First-principles data

## lead tin sulfide Pb2SnS3 (space group #59), +1% (001) biaxial strain
HSE06 results
remark: doubtful: two programs disagree under PBEsol
maximum distance from Pb to its first-shell neighbors: 3.356 Å

## AlTi4N3 MAX phase, +1.8% [1-100]/[11-20] shear strain
HSE06 results
strain energy: 1.972 meV atom⁻¹
σ_shear: 2.865 GPa

## molybdenum iridium silicide MoIrSi (space group #62)
PBEsol results
calculated band gap Eg: 0.00 eV

## intermetallic CaAuGa6 (space group #123), -1.5% (001) biaxial strain
r2SCAN results
strain energy: 0.245 meV atom⁻¹
half-trace of the in-plane stress tensor (compression negative): 0.011 GPa

## scandium bismuth telluride ScBiTe (space group #129)
PBEsol results
GH: 29.59 GPa
Young's modulus E in the Hill approximation: 77.11 GPa
second-order elastic constant C11: 105.0 GPa
second-order elastic constant C12: 71.11 GPa
second-order elastic constant C13: 30.61 GPa
second-order elastic constant C33: 115.4 GPa

## intermetallic Pt2NiCuAl6 (space group #156)
optPBE-vdW results
N(E) within ~0.2 eV of EF: 0.202 states/eV per atom

## hafnium zirconium vanadium germanide HfZrV6Ge4 (space group #38), +1.2% (001) biaxial strain
r2SCAN results
maximum distance from V to its first-shell neighbors: 3.359 Å
strain perpendicular to the (001) plane: -0.768 %

## Zr2BAs (space group #63)
LDA results
N(E) within ~0.2 eV of EF: 0.397 states/eV per atom

## Na5CuO2Te (space group P4/mmm)
MACE-MPA-0 (machine-learned potential) results
second-order elastic constant C44: 11.51 GPa
isotropic Poisson ratio (VRH): 0.289
isotropic aggregate VP: 4.285 km/s
transverse acoustic velocity vT in polycrystalline form: 2.334 km/s
ΘD (elastic): 279.7 K

## C9H8BrNO2 (space group #2), at p = 6 GPa
HSE06+D3 results
calculated band gap Eg: 2.29 eV

## Fr2PtF5 (space group P4/mmm)
PET-MAD-S 1.6 (machine-learned potential) results
GH: 15.81 GPa
Young's modulus E in the Hill approximation: 40.33 GPa
second-order elastic constant C11: 43.27 GPa
second-order elastic constant C12: 9.93 GPa
second-order elastic constant C13: 21.32 GPa
second-order elastic constant C33: 109.8 GPa

## intermetallic MnNi7 (space group #166), in the MnPd7 lattice
PBEsol results
⟨dNN⟩: 2.708 Å
avg. NN distance at the Ni site (12 neighbors): 2.734 Å

## intermetallic WMn2Ni (space group #123)
PBEsol results
ΔHf: -0.02 eV per atom

## Au3NO3Se (space group #161)
PBEsol results
ΘD (elastic): 145.5 K

## intermetallic Ta3Mo5 (space group #123)
r2SCAN+SOC results
V/N: 16.4 Å3/atom

## Co3Ge2S2 (space group #166)
PET-OMat-S (machine-learned potential) results
second-order elastic constant C44: 71.06 GPa
isotropic Poisson ratio (VRH): 0.252
isotropic aggregate VP: 5.420 km/s
transverse acoustic velocity vT in polycrystalline form: 3.122 km/s
ΘD (elastic): 428.8 K

## chalcopyrite CuGaTe2 (space group I-42d)
PBE0 results
calculated band gap Eg: 1.91 eV
observed: band gap 1.2 eV (chalcopyrite, 300 K)

## Hg5MgSeTe5 (space group #156), -2.25% uniaxial deformation along [1-100]
r2SCAN results
cell parameter a: 4.523 Å
c lattice constant: 22.53 Å
mass per unit volume: 7.139 g/cm3
⟨dNN⟩: 2.788 Å
shortest Mg–X distance (X in the first shell): 2.676 Å
maximum distance from Mg to its first-shell neighbors: 2.811 Å

## intermetallic LuPt2Al2 (space group #129), +2% [110] uniaxial strain, lateral dimensions fixed
r2SCAN results
N(E) within ~0.2 eV of EF: 0.457 states/eV per atom
strain energy: 4.417 meV atom⁻¹
longitudinal stress in uniaxial tension (+) or compression (−): 3.784 GPa

## intermetallic NbAg4 (space group #12)
PBEsol results
transverse acoustic velocity vT in polycrystalline form: 1.897 km/s
ΘD (elastic): 249.2 K

## niobium indium gallium carbide Nb4InGaC2 (space group #187)
r2SCAN results
V/N: 15.1 Å3/atom

## sodium lithium titanium chloride Na2LiTiCl6 (space group #164)
r2SCAN results
V/N: 25.6 Å3/atom

## intermetallic TiRuAl (space group #38)
PBEsol results
V/N: 15.2 Å3/atom

## ordered Hf0.5Zr0.5O2 (space group #59)
PBEsol results
remark: doubtful
direction-averaged hole mass mh (harmonic mean): 1.683 mₑ